Calculated properties

6H-perovskite Ba₃TiIr₂O₉, Ir-193 Mossbauer data
functional: r2SCAN
Ir Mössbauer ΔE_Q: 1.34 mm/s
principal EFG component V_zz at the Ir site: 8.69 ×10²¹ V/m²
EFG asymmetry parameter η at the Ir site: 0.00

CoAuSe2 (P21/m), 197Au Mössbauer spectrum
functional: r2SCAN
Au Mössbauer ΔE_Q: -4.22 mm/s
principal EFG component V_zz at the Au site: -39.8 ×10²¹ V/m²
EFG asymmetry parameter η at the Au site: 0.02

Au1 Ir2 Ta2 (P4/mbm), Au-197 Mossbauer data
functional: r2SCAN
Au Mössbauer ΔE_Q: 1.66 mm/s
principal EFG component V_zz at the Au site: 15.6 ×10²¹ V/m²
EFG asymmetry parameter η at the Au site: 0.00

Ba3Sr3Ag2Au (P-62m), 197Au Mössbauer spectrum
functional: r2SCAN
Au Mössbauer ΔE_Q: 0.31 mm/s
principal EFG component V_zz at the Au site: 2.96 ×10²¹ V/m²
EFG asymmetry parameter η at the Au site: 0.00